Simulation summary

## a-InZnO (In:Zn = 1:3), O atom (bonded to 4 Zn; 3.14 Å from the defect) at interstitial H (charge -1; as a hydroxyl; nearest metals Zn at 2.3 Å, Zn at 2.4 Å, Zn at 2.5 Å, Zn at 2.7 Å and Zn at 2.9 Å)
HSE06 on r2SCAN geometries results
remark: such values missed their lab check; a learned potential made the glass; it may ionize in a larger cell; metals trap two of the electrons, and in HSE06 such forms are almost never as stable as charge +1; includes a lasting rearrangement of the glass
¹⁷O quadrupole coupling constant (C_Q): -3.30 MHz

## bare TiN(100) surface, inhibitor layer of butylsilane (bound by SiH3(nBu) → SiC4H11* + ½ H2), 1.78 nm² surface unit cell
optB88-vdW//r2SCAN+rVV10 results
remark: r2SCAN+rVV10 missed its lab check on layers' densities and losses; its electronic state is in doubt; the full layer is unfavourable at 200 °C and 100 Pa
reaction energy per added molecule from 5 to 5.6 per nm²: -0.53 eV
reaction energy per added molecule from 5.6 to 6.2 per nm²: 3.42 eV

## amorphous InGaZnO4 with 6.9 OH per nm², reaction O-H* + WF6 → O-WF5* + HF (first ligand exchange), 1.16 nm² cell
rev-vdW-DF2//r2SCAN+rVV10 results
remark: not checked against measurements; one patch of a glass that a learned potential made; other bonds change too
precursor-state adsorption energy before reaction (negative = bound): -1.36 eV
E(separated products) − E(separated reactants): -0.72 eV
product-complex energy relative to the separated reactants (products adsorbed, not yet desorbed): -1.47 eV
product desorption energy: 0.75 eV

## gas-phase dissociative electron attachment e⁻ + TeEtCl → TeCl + C2H5⁻
ωB97M-V//ωB97X-D3(BJ) results
remark: not checked against measurements
thermochemical threshold Eth(0 K): 2.40 eV

## amorphous phase of In-Ga-Zn-O with 5:1:3 cation stoichiometry, In atom (bonded to 5 O at 2.09 to 2.21 Å), sample 1, generated by quenching, no defect introduced
r²SCAN results
remark: such values missed their lab check, which had only other elements; a learned potential made the glass
¹¹⁵In C_Q: 252 MHz
quadrupolar asymmetry parameter ηQ: 0.75

## aqueous [SbOF(OH)4]²⁻, octahedral, singlet
B3LYP-D4/C-PCM with 12 explicit outer waters results
⟨d(Sb–F)⟩: 2.045 Å
average Sb=O bond length: 1.934 Å
Sb–O(H) bond length (avg.): 2.026 Å
number of H-bonds donated to outer-shell waters: 4
number of hydrogen bonds donated to the solute by outer-shell water molecules: 9

## gas-phase reaction [Ti(SMe)4]2 → 2 Ti(SMe)4
a collision-limit estimate on ωB97M-V//PBE0-D3(BJ) results
remark: not checked against measurements
log10 of the upper-bound first-order rate constant (s⁻¹) in the high-pressure limit at 200 °C: 8.7
log10 of the upper-bound first-order rate constant (s⁻¹) in the high-pressure limit at 300 °C: 10.9
log10 of the upper-bound first-order rate constant (s⁻¹) in the high-pressure limit at 400 °C: 12.3

## a-InZnO (In:Zn = 1:1), O atom (bonded to 3 In and 1 Zn; 2.55 Å from the defect) at interstitial H (charge -1; as H on metal; nearest metals Zn at 1.7 Å, In at 1.8 Å, Zn at 2.5 Å, In at 2.8 Å and Zn at 3.3 Å)
LAK on r2SCAN geometries results
remark: such values missed their lab check; a learned potential made the glass; usually not the lowest form at this charge
¹⁷O quadrupole coupling constant (C_Q): 1.63 MHz

## O-deficient, Er-doped monoclinic Hf0.5Zr0.5O2 (P21/c), 12.5% of cation sites holding Er and 3.12% of O sites empty for charge neutrality, no applied stress, one SQS realization with cell contents Hf14Zr14Er4O62
HSE results
remark: not checked against measurements
mean electronic dielectric constant: 4.26

## single gas-phase pair of neutral Cs and Ta atoms, different orbitals for different spins, lowest state found
scalar-relativistic ωB97M-V results
remark: unlike r2SCAN's
excess of α over β electrons at an interatomic distance of 0.6 Å: 2
excess of α over β electrons at an interatomic distance of 2.2 Å: 4
excess of α over β electrons at an interatomic distance of 2.4 Å: 4

## hydroxylated α-Al2O3(0001) (15.3 bridging OH/nm²), band of the bend of OH bonded to two Al (mixed with the symmetric N-C stretch of CH3 bonded to N; rock of CH3 bonded to N; the higher in wavenumber of 2 such; 2 modes per cell) at the reacting site after the step O-H* + SiMe2(NMe2)2 → O-SiMe2(NMe2)* + HNMe2, 1.4 nm² supercell
rev-vdW-DF2 results
remark: such values missed their lab check in r2SCAN+rVV10; the product may have lower forms
intensity-weighted mean harmonic frequency: 989 1/cm

## cubic AlRu in Pm-3m, #221, freestanding 0.75-nm-thick (100)-oriented thin film, 5 atomic planes, Al termination on each side, ordered N adsorption on the top surface at 5.6 atoms nm⁻²
PBEsol on rescaled r2SCAN geometries results
remark: this method missed its lab check on elements' work functions
work function Φ averaged over both faces: 3.86 eV